Calculated properties

hybrid DFT (HSE06) run on GaN, Mn substitutional on Ga paired with a N self-interstitial (Mn_{Ga}–N_{i}), charge +1, spin 2, about Cs symmetry, nucleus: N with 1 N at 1.27 Å, 2 Ga at 2.01 Å and 1 Mn at 2.03 Å, part of the defect, 2.03 Å from the atom with the most spin (remark: a state with opposed spins is lower; not HSE06's ground state) finished: isotropic hyperfine parameter A_iso of ¹⁴N = 2.40 MHz, dipolar hyperfine coupling T of ¹⁴N (A∥ = A_iso + 2T) = 4.43 MHz, ¹⁴N nuclear quadrupole coupling constant = -1.58 MHz, electric field gradient asymmetry parameter = 0.29, net unpaired spin inside the atomic Voronoi polyhedron = 0.184 electrons, local s-channel spin population (PAW-sphere projection) = 0.005 electrons
r2SCAN on HSE06 geometries run on AlN, B substitutional on Al paired with a Be substitutional on Al (B_{Al}–Be_{Al}), charge 0, spin 1/2, about C1 symmetry, nucleus: N with 4 Al at 1.87 to 1.90 Å, 2.93 Å from the atom with the most spin (remark: in a test radical the isotropic part was over 25% off the all-electron value) finished: isotropic hyperfine parameter A_iso of ¹⁴N = 2.42 MHz, dipolar hyperfine coupling T of ¹⁴N (A∥ = A_iso + 2T) = 1.59 MHz
DD-PBE0 on HSE06 geometries run on BN [F-43m], C on N's site next to Mg on B's site, charge +1, spin 1/2, about C1 symmetry, nucleus: N with 3 B at 1.52 to 1.53 Å and 1 Mg at 1.93 Å, with the most spin (remark: probably depends on the cell's size) finished: isotropic hyperfine parameter A_iso of ¹⁴N = 14.8 MHz, dipolar hyperfine coupling T of ¹⁴N (A∥ = A_iso + 2T) = 21.0 MHz, ¹⁴N nuclear quadrupole coupling constant = 0.74 MHz, net unpaired spin inside the atomic Voronoi polyhedron = 0.369 electrons
hybrid DFT (HSE06) run on sinoite (Si2N2O), Al substitutional on Si paired with an Al substitutional on Si (Al_{Si}–Al_{Si}), charge +1, spin 3/2, about C1 symmetry, nucleus: N with 1 Si at 1.74 Å and 2 Al at 1.86 to 1.88 Å, with the most spin finished: isotropic hyperfine parameter A_iso of ¹⁴N = 8.67 MHz, dipolar hyperfine coupling T of ¹⁴N (A∥ = A_iso + 2T) = 12.5 MHz, ¹⁴N nuclear quadrupole coupling constant = 5.36 MHz, electric field gradient asymmetry parameter = 0.24, net unpaired spin inside the atomic Voronoi polyhedron = 0.861 electrons, local s-channel spin population (PAW-sphere projection) = 0.020 electrons
PBEsol on HSE06 geometries run on β-Si3N4, vanadium substitutional on Si, charge -2, spin 3/2, about Cs symmetry, nucleus: N with 2 Si at 1.66 Å and 1 V at 2.00 Å, 2.0 Å from the atom with the most spin finished: isotropic hyperfine parameter A_iso of ¹⁴N = -3.92 MHz, dipolar hyperfine coupling T of ¹⁴N (A∥ = A_iso + 2T) = -0.08 MHz, ¹⁴N nuclear quadrupole coupling constant = 1.11 MHz, net unpaired spin inside the atomic Voronoi polyhedron = 0.054 electrons